{"formula": "2 H added to a Zn vacancy near the interface of a-Al2O3 deposited on a-InGaZn4O7", "case": "2.4 Å from interface 1 on the amorphous InGaZn4O7 side", "xc": "HISS", "remark": "one site in one model; the glass itself may hold the carrier; the same calculation in HSE06 missed its lab check", "transition level above valence band of amorphous InGaZn4O7 (+1/0) [eV]": 0.79}
{"formula": "nitrogen on the oxygen site near the interface of a-HfO2 on a-InGaZn4O7", "case": "2.7 Å from interface 1 on the amorphous InGaZn4O7 side", "xc": "r²SCAN", "remark": "one site in one model; a metastable level in HSE06; the glass itself may hold the carrier; includes a wider rearrangement of the stack; the same calculation in HSE06 missed its lab check", "transition level above valence band of amorphous InGaZn4O7 (+2/+1) [eV]": 1.11}